Within r2SCAN shifted to the HSE06 gap, PdPtF6 in R-3, #148 is found to have a direct absorption edge (α = 1 μm⁻¹) of 3.60 eV, a computed onset–gap separation (E_onset − E_gap) of 0.44 eV, a direct absorption edge (α = 10 μm⁻¹) of 4.00 eV, a direct optical absorption coefficient α at λ = 589 nm of 0.00 per μm and an ideal solar cell efficiency for a 0.5 μm thick absorber with direct absorption only of 0.8 %.
Within r2SCAN, La3PdSn3Ge2 in P-62m, #189 is found to have a La 5d partial density of states at the Fermi level per eV per La atom of 0.58, a La 4f partial density of states at the Fermi level per eV per La atom of 0.085, a Pd 4d partial density of states at the Fermi level per eV per Pd atom of 0.25, a Sn 5s partial density of states at the Fermi level per eV per Sn atom of 0.076, a Sn 5p partial density of states at the Fermi level per eV per Sn atom of 0.32 and a Ge 4s partial density of states at the Fermi level per eV per Ge atom of 0.050.
LaRhAgSn2 in P4/nmm, #129 was studied in r2SCAN, where its La 5d PDOS per atom integrated over occupied states equals 2.1, its lanthanum 5d band centre (filled states only, Fermi level at zero) equals -2.07 eV, its La 4f PDOS per atom integrated over occupied states equals 0.2, its lanthanum 4f band centre (filled states only, Fermi level at zero) equals -1.45 eV, its Rh 4d PDOS per atom integrated over occupied states equals 8.5 and its rhodium 4d band centre (filled states only, Fermi level at zero) equals -2.38 eV.
Eu3S4 in I-43d, #220 was studied in r2SCAN+U, where its magnetic Curie temperature equals 260 K, its mean-field ordering temperature equals 297 K, its Curie–Weiss θ equals 297 K and its magnon bandwidth equals 29 meV. When it is measured, the Curie temperature is 3.8 K (single crystal, from thermal expansion anomaly, capacitive thermal expansion) and the Curie-Weiss temperature is 15 K (magnetic susceptibility).
Within r2SCAN, Ra2ZnPoO6 in Fm-3m, #225 is found to have a formation energy from the elements of -1.91 eV/atom.
K2Zr(IO3)6 in R-3, #148 was studied in r2SCAN, where its electric field gradient Vzz at K equals 1.43 ×10²¹ V/m², its electric field gradient asymmetry η at the potassium nucleus equals 0.00, its unsigned quadrupole coupling constant (QCC) of K equals 2.09 MHz, its highest-frequency K NQR line equals 1.05 MHz, its electric field gradient Vzz at Zr equals -0.92 ×10²¹ V/m² and its electric field gradient asymmetry η at the zirconium nucleus equals 0.00.
Ca2PdCu3Sb4 in P-4m2, #115 was studied in r2SCAN, where its volume-normalized absorption cross section of a small nanosphere in water (400–700 nm) equals 17 μm²/μm³ and its volume-normalized absorption cross section of a small nanosphere in water (700–1350 nm) equals 8.5 μm²/μm³.
Within r2SCAN, ZrAu2Zn in Pmmn, #59 is found to have a formation energy from the elements of -0.51 eV/atom.
Within HSE06, CsCuCdS2 in Cmme, #67 is found to have a computed smallest valence-to-conduction band separation at the same k-point of 3.51 eV and a computed band gap including spin-orbit coupling of 3.22 eV.
Ba2MgPd4Ge3 in P-4m2, #115 was studied in r2SCAN, where its imaginary part of the interband dielectric function at 0.5 eV equals 70, its imaginary part of the interband dielectric function at 0.75 eV equals 45, its imaginary part of the interband dielectric function at 1 eV equals 25, its imaginary part of the interband dielectric function at 1.25 eV equals 20, its imaginary part of the interband dielectric function at 1.5 eV equals 17 and its imaginary part of the interband dielectric function at 2 eV equals 10.
Within r2SCAN, ScZnGa in P-6m2, #187 is found to have a closest Zn–Ga contact distance of 2.47 angstrom and a closest Sc–Ga contact distance of 2.96 angstrom.
Cs2KCrH6 in Fm-3m, #225 was studied in r2SCAN, where its highest spin moment in any atom-centred sphere equals 2.21 μB.